Fe3Al in Fm-3m, Hg substituting for Al, 1 in 8
functional: PET-OMat-S (machine-learned potential)
substitution energy: 2.50 eV

TaFeCo4 in F-43m, Nb substituting for Ta, 1 in 4
functional: HSE12s
remark: doubtful: the cell isn't fully relaxed
near-Fermi-level density of states (DOS, window half-width ≈ 0.4 eV): 0.421 states/eV per atom
spin polarization P close to the Fermi level: -25.86 %
total spin magnetic moment of the cell: 39.16 Bohr magnetons
largest local spin magnetic moment μ_spin: 3.594 Bohr magnetons

HfSTe in P2/m
functional: rev-vdW-DF2
average volume per atom: 26.1 Å3/atom

ordered WSe0.5Te1.5 in Pmc21, nanosheet, 2 ML
functional: LDA
remark: doubtful
E_vac − E_CBM: 3.66 eV

AlAu2, (001) slab, ~11 Å thick
functional: PBEsol
vacuum work function: 4.67 eV

BeZnS2 in Pna21, (100) surface, 6.2 Å film
functional: WC
calculated minimum direct band gap: 3.187 eV

Rh2CrSe4 in P-1
functional: PBEsol+DMFT
largest long-lived d-shell local moment in the paramagnetic state: 3.717 Bohr magnetons
largest instantaneous d-shell magnetic moment: 3.890 Bohr magnetons

CdCu2SiSSe3 in Cm, substitutional Te on the S site, 1 in every 4 substituted
functional: r2SCAN
calculated largest Eg near the Fermi energy: 0.732 eV
calculated energy gap between occupied and unoccupied states: 0.732 eV

Y4ZnN3 in P63/mmc
functional: r2SCAN
near-Fermi-level density of states (DOS, window half-width ≈ 0.4 eV): 0.393 states/eV per atom

ZnBi2F8 in C2/m
functional: PET-MAD-S 1.6 (machine-learned potential)
remark: without LO-TO splitting
maximum zone-center phonon frequency (no LO-TO splitting): 524 cm^-1

Ni3RhSr2Sb4 in P-4m2, neutral Ni vacancy defect (4-fold site), 30-atom supercell, elemental reference states
functional: r2SCAN
E_f: 0.17 eV

Fe2Ir3Zn in P4/mmm
functional: HSE06
near-Fermi-level density of states (DOS, window half-width ≈ 0.2 eV): 0.443 states/eV per atom
spin polarization P close to the Fermi level: -9.04 %
largest local spin magnetic moment μ_spin: 3.453 Bohr magnetons